Calculated properties

When a (001)-oriented slab of intermetallic Co3PtNi2 (~10 Å thick, outermost Co replaced by Fe) is calculated with HISS (remark: doubtful: the run may have ended in a false, metastable or unconverged electronic or spin state), the electronic density of states near the Fermi level (within about 0.2 eV) is 0.213 states/eV per atom, the spin polarisation of the electronic states near the Fermi level is 3.34 % and the highest spin moment of any atom is 3.420 μ_B.

We ran PBEsol+D3(BJ) on a neutral gallium vacancy defect (site 1 of 4) in InGa2AsSb2 (Pm, #6) (24-atom supercell) and found that its theoretical energy of the lowest unoccupied state relative to the highest occupied state is 0.000 eV.

We ran HSE06 on Nb8Ge (Fmmm) and found that its electronic density of states near the Fermi level (within about 0.4 eV) is 0.765 states/eV per atom.

When intermetallic CrAl3(0001) surface (P63/mmc, #194) (9.1 Å thick film) is calculated with TM, the surface energy γ is 1.41 J m⁻².

When a neutral gold vacancy defect in gold nickel antimonide AuNiSb (F-43m, #216) (24-atom simulation cell, with respect to the elemental phases) is calculated with HSE06 (remark: doubtful: it includes the strain energy of another functional's geometry), the formation energy E_f is 0.71 eV.

We ran r²SCAN on a ruthenium-on-silicon substitution in Zr2Si (dizirconium silicide) (I4/mcm, #140) (site fraction 1/8) and found that its unit-cell edge length a is 6.593 Å, its unit-cell edge length c is 5.373 Å, its average distance from the dopant site to its 10 nearest neighbors is 2.789 Å and its relative change in volume per atom is 0.321 %.

We ran r²SCAN on the (100) surface of CuNiO2 (C2/m) (7.2 Å film) (remark: doubtful) and found that its highest spin moment of any atom is 1.559 μ_B, its electronic density of states near the Fermi level (within about 0.2 eV) is 0.299 states/eV per atom and its spin polarisation of the electronic states near the Fermi level is -32.74 %.

We ran HSE06 on Pd substituting for Li (3-fold site) in Li2O (Pnma) (6.25% Pd) and found that its theoretical energy of the lowest unoccupied state relative to the highest occupied state is 2.834 eV, its total spin magnetic moment of the cell is 1 μ_B and its highest spin moment of any atom is 0.685 μ_B.